Calculated properties

compound	case	method	remark	result
a shorted capacitor of polar (Pca21) Hf0.5Zr0.5O2 (001) between Ti-ended TiN(111) electrodes	8 cation planes thick, ordered alloy, rock-salt TiN strained to fit the film, abrupt single-domain model, polarization counted from cubic fluorite, polarized from bottom to top, with one added O atom between cation planes 5 and 6 from the bottom, one per 79 Å², neutral cell, planes counted from the interface that the polarization points away from	r2SCAN+rVV10	not checked against measurements; the added atom left the layer that it was put in; the film became distorted at an interface	mean cation Bader charge in cation plane 7 2.64 e; mean cation Bader charge in cation plane 8 1.98 e
wurtzite-type ZnO(0001) layer contacted on both sides by grounded WSi2(110) electrodes	8 cation planes thick, tetragonal WSi2 strained to fit the film, abrupt single-domain model, planes counted from the interface that the polarization points away from	r2SCAN+rVV10	not checked against measurements; the electrode is strained by up to 5.8%	mean cation Bader charge in cation plane 7 1.26 e; mean cation Bader charge in cation plane 8 1.00 e
wurtzite-type Ga0.67Sc0.33N(0001) capacitor with Ta-terminated TaC(111) electrodes at zero bias	8 cation layers, cation-ordered alloy with the minority species in zigzag chains, rocksalt-structured TaC strained into lattice match with the film, sharp-interface monodomain model, layers indexed from the interface at the tail of P	r2SCAN+rVV10	not checked against measurements	mean cation Bader charge in cation plane 7 1.68 e; mean cation Bader charge in cation plane 8 1.09 e
a shorted capacitor of polar (Pca21) Hf0.5Zr0.5O2 (001) between Ti(0001) electrodes	8 cation planes thick, ordered alloy, hcp Ti strained to fit the film, abrupt single-domain model, polarization counted from cubic fluorite, polarized from bottom to top, with one O moved from the film's outermost layer into the electrode at the bottom interface, one per 79 Å², neutral cell, planes counted from the interface that the polarization points away from	r2SCAN+rVV10	not checked against measurements; the film became distorted at an interface	mean cation Bader charge in cation plane 7 2.54 e; mean cation Bader charge in cation plane 8 1.95 e
MFM capacitor at V = 0 (film: Pca21 HfO2 (001), both electrodes: W (110))	8 cation planes thick, bcc W strained to fit the film, abrupt single-domain model, polarization counted from cubic fluorite, with 1/2 H added for each outermost cation at its top interface, polarized away from the top interface, planes counted from the interface that the polarization points away from	r2SCAN+rVV10	not checked against measurements	mean cation Bader charge in cation plane 7 2.65 e; mean cation Bader charge in cation plane 8 2.29 e
a shorted capacitor of tetragonal (P4mm) PbZr0.5Ti0.5O3 (001) between TiN(001) electrodes	16 cation planes thick, ending in (Zr,Ti)O2 below and PbO above, ordered alloy, rock-salt TiN strained to fit the film, abrupt single-domain model, polarized away from the top interface, planes counted from the interface that the polarization points away from	r2SCAN+rVV10	not checked against measurements; the electrode is strained by up to 5.5%	mean cation Bader charge in cation plane 7 1.40 e; mean cation Bader charge in cation plane 8 2.45 e; mean cation Bader charge in cation plane 9 1.40 e; mean cation Bader charge in cation plane 10 2.45 e; mean cation Bader charge in cation plane 11 1.40 e; mean cation Bader charge in cation plane 12 2.45 e
a shorted capacitor of polar (Pca21) Hf0.5Zr0.5O2 (001) between Mo(110) electrodes	8 cation planes thick, ordered alloy, bcc Mo strained to fit the film, abrupt single-domain model, polarization counted from cubic fluorite, polarized from bottom to top, with one O vacancy between cation planes 7 and 8 from the bottom, on a site that is threefold in the bulk, one per 79 Å², neutral cell, planes counted from the interface that the polarization points away from	r2SCAN+rVV10	not checked against measurements	mean cation Bader charge in cation plane 7 2.57 e; mean cation Bader charge in cation plane 8 2.15 e